formula & symmetry & case & method & result \\
\hline
WTaGe2Si2 & Amm2 & - & HSEsol & density of states within about 0.2 eV of the Fermi level 0.206 states/eV per atom \\
Zr-Rh-Cu compound ZrRh2Cu & Fm-3m & - & HSE06 & density of states within about 0.2 eV of the Fermi level 0.479 states/eV per atom; mean Fermi velocity 5.326 10⁵ m/s; shear modulus (Hill average) 59.45 GPa; Young's modulus (Hill average) 161.5 GPa; elastic constant C11 230.7 GPa; elastic constant C12 168.8 GPa \\
Ta-Cr-Mn compound TaCr2Mn & F-43m & - & LDA & density of states within about 0.2 eV of the Fermi level 0.717 states/eV per atom; mean Fermi velocity 2.352 10⁵ m/s \\
potassium lithium mercury fluoride KLiHgF6 & P312 & - & r²SCAN & density of states within about 0.2 eV of the Fermi level 1.128 states/eV per atom \\
Ta2AuAl & I4/mmm & - & HSE06 & density of states within about 0.2 eV of the Fermi level 0.379 states/eV per atom; mean Fermi velocity 6.093 10⁵ m/s \\
TaV2Ga & P4/mmm & - & HSE06 & density of states within about 0.2 eV of the Fermi level 0.532 states/eV per atom; mean Fermi velocity 2.524 10⁵ m/s; shear modulus (Hill average) 80.64 GPa; Young's modulus (Hill average) 211.7 GPa; elastic constant C11 284.2 GPa; elastic constant C12 174.6 GPa \\
Mo-Ru compound Mo5Ru3 & Cmmm & fixed Ta5Ru3 cell & SCAN+rVV10 & density of states within about 0.2 eV of the Fermi level 0.936 states/eV per atom \\
Si3C & C2/m & (001)-plane biaxial strain: -1.5% & r²SCAN & density of states within about 0.2 eV of the Fermi level 0.189 states/eV per atom \\
CrB-type NiB & - & -4.5% strain along [010], no Poisson relaxation & PBEsol & density of states within about 0.2 eV of the Fermi level 0.286 states/eV per atom; mean Fermi velocity 4.498 10⁵ m/s; energy relative to the unstrained cell 29.32 meV/atom; uniaxial stress, positive in tension -28.49 GPa \\
V6CN2 & P312 & fixed Ta6CN2 cell & r2SCAN+SOC & density of states within about 0.2 eV of the Fermi level 0.751 states/eV per atom \\
tantalum titanium silicide TaTiSi2 & Pmn2_1 & - & LDA & density of states within about 0.2 eV of the Fermi level 0.518 states/eV per atom \\
La2NBi & P4/nmm & - & LDA & density of states within about 0.2 eV of the Fermi level 0.151 states/eV per atom \\
copper aluminum sulfide Cu3AlS4 & I-42m & +2.25% strain applied along the [001] axis & HISS & density of states within about 0.2 eV of the Fermi level 0.532 states/eV per atom \\
Mg-Au-Zn-Al compound MgAu2ZnAl & P3m1 & - & r2SCAN+SOC & density of states within about 0.2 eV of the Fermi level 0.236 states/eV per atom \\
Ta6NiPt3 & Amm2 & -1.5% biaxial strain in the (100) plane & PBEsol & density of states within about 0.2 eV of the Fermi level 0.740 states/eV per atom; energy relative to the unstrained cell 9.843 meV/atom; mean in-plane stress, positive in tension -6.812 GPa \\
Mg-Pt-In compound MgPtIn & F-43m & - & HSE06 & density of states within about 0.2 eV of the Fermi level 0.378 states/eV per atom; mean Fermi velocity 10.79 10⁵ m/s; shear modulus (Hill average) 22.14 GPa; Young's modulus (Hill average) 61.35 GPa; elastic constant C11 122.6 GPa; elastic constant C12 72.83 GPa \\